WGe₅C₆ (C222) by r²SCAN+SOC → V/N 12.4 Å³/atom
strontium aluminum telluride SrAl₂Te₄ (I422) by r2SCAN meta-GGA → K_0 27 GPa
hafnium titanium nitride HfTi₂N₂ (Immm), 7.5 GPa by DFT (PBEsol) (remark: without LO-TO splitting) → highest-frequency Γ mode without LO–TO splitting 657 cm⁻¹
tantalum titanium nitride TaTiN₂ (Cmc2₁) by AM05 → average DOS within approximately ±0.2 eV of the Fermi level 0.600 states/eV per atom
beryllium zinc tin arsenide BeZnSn₂As₄ (I-42m) by HSE06 hybrid DFT → formation energy from the elements -0.26 eV atom⁻¹
ordered Sc₀.₅In₀.₅N (Pmmm) by DFT (PBEsol) → G_Hill 120.2 GPa, VRH Young's modulus 299.4 GPa, ν_H 0.245, polycrystalline longitudinal sound velocity 7.369 km/s, S-wave velocity of the polycrystalline material 4.282 km/s
lithium oxide Li₂O (P4₂/mnm), biaxial ε_∥ = -2.4%, (110) plane by r2SCAN meta-GGA → energy relative to the unstrained structure 7.456 meV atom⁻¹, mean in-plane stress σ_∥ (positive = tensile) -5.609 GPa
Ti-Al compound Ti₄Al₃ (P6/mmm), shear strain of +1.5% between the [1-100] and [0001] directions by DFT-LDA → average DOS within approximately ±0.2 eV of the Fermi level 0.607 states/eV per atom, energy relative to the unstrained structure 1.019 meV atom⁻¹, σ_shear 1.414 GPa
MnSTe (F-43m) by r2SCAN meta-GGA → formation energy from the elements -0.38 eV atom⁻¹
ordered Sn₀.₁₂₅Ge₀.₁₂₅Si₀.₇₅ (Pmm2), shear strain of +4.5% between the [010] and [001] directions by vdW-DF2 → energy relative to the unstrained structure 8.879 meV atom⁻¹, σ_shear 2.661 GPa
zirconium cobalt arsenide ZrCo₂As₂ (I4/mmm) by MACE-MPA-0 (machine-learned potential) (remark: without LO-TO splitting) → highest-frequency Γ mode without LO–TO splitting 286 cm⁻¹
lanthanum yttrium silicide LaY₂Si₆ (R-3m) by DFT-LDA → average DOS within approximately ±0.2 eV of the Fermi level 0.631 states/eV per atom
Zr-Al compound Zr₂Al (I4/mmm), lattice parameters set to Ti₂Al values by HSE06 hybrid DFT → average DOS within approximately ±0.2 eV of the Fermi level 0.476 states/eV per atom, Fermi-surface average of v_F 5.781 10⁵ m/s
CdY2PbO6 (R3) by r2SCAN meta-GGA (remark: without LO-TO splitting) → highest-frequency Γ mode without LO–TO splitting 574 cm⁻¹
YMg2Si2 (C2/m) by HSE03 → average DOS within approximately ±0.2 eV of the Fermi level 0.356 states/eV per atom
Al4HfTiO10 (Amm2) by r²SCAN+D3(BJ) → one-third of the trace of the high-frequency dielectric tensor 3.585, orientationally averaged refractive index in the long-wavelength limit 1.893